First-principles data

Task: estimate the LDA result for SrCaPd₆Ga [#8] (remark: doubtful: it includes the strain energy of another functional's geometry).
Answer: energy relative to the composition-weighted average of Ca₂Pd₆Ga and Sr₂Pd₆Ga in their C2/m forms 3.749 meV/atom